Computed values

ZrMo<sub>5</sub>Ge<sub>2</sub> (space group P-4m2, #115) by DFT-PBEsol -> B<sub>0</sub> 226 GPa
CaHfTiPt<sub>2</sub> (space group I-4m2, #119) by DFT-HSE06 -> B<sub>0</sub> 119 GPa
Rb2SrCdCl6 (space group Fm-3m) by optB88-vdW -> B<sub>0</sub> 29 GPa
ordered Ca<sub>5</sub>Mg<sub>0.5</sub>Cd<sub>0.5</sub> (space group I4/mmm, #139) by DFT-HSE06 -> B<sub>0</sub> 19 GPa
La2ZrInO (space group P4/mmm) by MACE-MPA-0 (machine-learned potential) -> B<sub>0</sub> 76 GPa
Mg2SeTe (space group P3m1) by DFT-r2SCAN -> B<sub>0</sub> 43 GPa
Ag<sub>2</sub>GeTe<sub>2</sub>O (space group Cmc2<sub>1</sub>, #36) by DFT-PBEsol -> B<sub>0</sub> 34 GPa
Ba<sub>2</sub>SrRuO<sub>6</sub> (space group R-3, #148) by MACE-MPA-0 (machine-learned potential) (remark: not the ground state) -> B<sub>0</sub> 96 GPa
In<sub>3</sub>Ga<sub>2</sub>Al<sub>2</sub>As<sub>7</sub> (space group I-4m2, #119) by DFT-PBEsol -> B<sub>0</sub> 64 GPa
ordered In<sub>0.4</sub>Ga<sub>0.4</sub>Al<sub>0.2</sub>As<sub>0.6</sub>P<sub>0.4</sub> (space group Cm, #8) by DFT-PBEsol -> B<sub>0</sub> 69 GPa
MgPd<sub>2</sub>Ga (space group P4/mmm, #123) by DFT-r2SCAN (remark: doubtful: it relaxed to a cell whose proportions differ from the given one's by over 8%) -> B<sub>0</sub> 133 GPa
ordered MgS<sub>0.2</sub>Te<sub>0.8</sub> (space group I-4m2, #119) by PBEsol+D3(BJ) -> B<sub>0</sub> 42 GPa
In<sub>3</sub>P<sub>2</sub>As (space group P-3m1, #164) by PET-MAD-S 1.6 (machine-learned potential) -> B<sub>0</sub> 72 GPa
PdGa<sub>2</sub> (space group I4/mcm, #140) by DFT-PBEsol -> B<sub>0</sub> 113 GPa
ScAgCuSi (space group F-43m, #216) by HSEsol -> B<sub>0</sub> 122 GPa
Ba<sub>2</sub>Mg<sub>3</sub>Al (space group R-3m, #166) by DFT-PBEsol -> B<sub>0</sub> 28 GPa
ordered Ba<sub>0.2</sub>Sr<sub>0.4</sub>Ca<sub>0.4</sub>Te (space group C2/m, #12) by DFT-r2SCAN -> B<sub>0</sub> 35 GPa
La<sub>2</sub>PdCuGe<sub>2</sub> (space group P-6m2, #187) by SevenNet-0 (machine-learned potential) -> B<sub>0</sub> 75 GPa
Au<sub>2</sub>ZnSnS<sub>3</sub>Se (space group P1, #1) by DFT-PBEsol -> B<sub>0</sub> 40 GPa
Rb2MgCl2Br2 (space group I4/mmm) by HISS -> B<sub>0</sub> 20 GPa
BeZn<sub>3</sub>S<sub>2</sub>Se<sub>2</sub> (space group Amm2, #38) by PET-OMat-S (machine-learned potential) -> B<sub>0</sub> 66 GPa
VW<sub>3</sub> (space group P4/mmm, #123) by DFT-PBEsol -> B<sub>0</sub> 296 GPa
NaZnCdGaO<sub>4</sub> (space group I-4, #82) by MACE-MPA-0 (machine-learned potential) -> B<sub>0</sub> 94 GPa
KAuSe (space group Cmcm, #63) by DFT-PBEsol -> B<sub>0</sub> 15 GPa
Ti<sub>4</sub>IrRh (space group P4/mmm, #123) by DFT-PBEsol -> B<sub>0</sub> 187 GPa
CsAcTeSe (space group R3m, #160) by DFT-PBEsol -> B<sub>0</sub> 28 GPa
Mg3ZnGe4O12 (space group C2) by rigid-ion Morse (force field) -> B<sub>0</sub> 62 GPa
Cu<sub>2</sub>ZnPbS<sub>2</sub>Se<sub>2</sub> (space group Fmm2, #42) by optB88-vdW -> B<sub>0</sub> 55 GPa
Ti<sub>2</sub>IrSi<sub>3</sub> (space group P4/mmm, #123) by PET-OMat-S (machine-learned potential) -> B<sub>0</sub> 159 GPa
ZrNbAl<sub>4</sub> (space group F-43m, #216) by MACE-MPA-0 (machine-learned potential) -> B<sub>0</sub> 152 GPa
L12 Cu3Al (space group Pm-3m) by DFT-PBEsol -> B<sub>0</sub> 150 GPa
Zr<sub>2</sub>InB<sub>2</sub> (space group Cmmm, #65) by DFT-PBEsol -> B<sub>0</sub> 120 GPa